Simulation summary

crystal & system & method & remark & result \\
\hline
unsupported 6-cation-layer ZrO2 (001) slab cleaved from the antipolar Pbca phase & indexed on a 10.1 × 5.3 × 5.1 Å cell, with 5 H2O taken up on each face per 53 Å² cell & r2SCAN+rVV10 & not checked against measurements; some molecules are loosely bound and turn easily; sensitive to the arrangement of H & mean bond length of OH bound to 2 cations (at the face with the lower vacuum level) 2.19 Å; mean Bader charge of OH bound to 2 cations (at the face with the lower vacuum level) -0.69 e; mean Bader charge of H2O bound to no cations (at the face with the lower vacuum level) -0.02 e; mean bond length of H2O bound to 1 cation (at the face with the lower vacuum level) 2.29 Å; mean Bader charge of H2O bound to 1 cation (at the face with the lower vacuum level) -0.01 e \\
substrate-free HfO2 film 5 cation layers thick, cut parallel to the (111) plane of the monoclinic P21/c crystal & with 6 H2O taken up on each face per 49 Å² cell & r2SCAN+rVV10 & not checked against measurements & mean bond length of OH bound to 2 cations (at the surface) 2.12 Å; mean Bader charge of OH bound to 2 cations (at the surface) -0.68 e; mean Bader charge of H2O bound to no cations (at the surface) 0.00 e; mean bond length of H2O bound to 1 cation (at the surface) 2.30 Å; mean Bader charge of H2O bound to 1 cation (at the surface) 0.00 e \\
isolated slab with 6 metal-atom layers built from bulk ferroelectric Pca21 Hf0.5Zr0.5O2 in the (001) orientation & polar axis c, Hf and Zr in alternate planes, with 1 HF taken up on each face per 26 Å² cell, faces named by its polarization as cut & r2SCAN+rVV10 & not checked against measurements; the film left that phase as it relaxed, and what it became depends on the search & mean bond length of OH bound to 2 cations (at the polarization's positive face) 2.10 Å; mean Bader charge of OH bound to 2 cations (at the polarization's positive face) -0.63 e \\